Simulation summary

1. K2AuF4 [No. 12], C2/m before relaxation: SevenNet-0 (machine-learned potential) mean atomic volume 18.6 A^3/atom
2. HfPt6Si6 [No. 191]: GGA-PBE (remark: doubtful: it includes the strain energy of another functional's geometry) ΔEf -0.36 eV atom⁻¹
3. MgCd3Cu2O6 [No. 156]: PET-OMat-S (machine-learned potential) mean atomic volume 14.0 A^3/atom
4. YInB2N4 [Pmmm]: GGA-PBEsol mass density 5.544 g/cc, mean distance to the closest neighbouring atom 2.175 Å, lattice parameter a 3.129 Å, b 4.379 Å, unit cell dimension c 6.151 Å, average B-site bond length (6 nearest neighbors) 2.192 Å
5. Mo2S3Te [No. 156]: GW (G0W0@PBE) calculated Eg (direct) 1.387 eV
6. Ti2HgN2 [No. 99], under an applied pressure of 5 GPa: AM05 calculated band gap 0.00 eV
7. Sn3GeSi2N8 [No. 6], (010) biaxial strain, ε = -0.75%: PET-OMat-S+D3(BJ) (machine-learned potential) mean atomic volume 13.5 A^3/atom
8. Ba2Bi2O5 [No. 14]: WC average electron effective mass 0.65 m0
9. GaNbO4 [No. 12]: GGA-PBEsol average electron effective mass 1.72 m0
10. NaLiHgTe2 [P-4m2]: PET-OMAD-S (machine-learned potential) mean atomic volume 30.2 A^3/atom
11. Y6ScGaN8 [No. 10]: HSE calculated Eg (direct) 1.301 eV
12. rutile-type SiO2: PBEsol+D3(BJ) ΔEf -2.90 eV atom⁻¹; vs experimental value: formation enthalpy = -874.4 kJ/mol (stishovite, 298 K)
13. LaAl2C [P6222]: GGA-PBE mass density 4.813 g/cc, mean distance to the closest neighbouring atom 2.368 Å, lattice parameter a 5.437 Å, unit cell dimension c 8.283 Å, average C-site bond length (4 nearest neighbors) 2.142 Å
14. MnTiO2Br2 [Pmm2], +2% biaxial strain in the (001) plane: vdW-DF net magnetic moment μ 0.83 μB/atom
15. Fe4Co3Pt [No. 65]: GGA-PBE ΔEf -0.06 eV atom⁻¹
16. Mg2TlAl [No. 216], in the Mg2TlIn lattice: r²SCAN mean distance to the closest neighbouring atom 3.183 Å, average Al-site bond length (8 nearest neighbors) 3.183 Å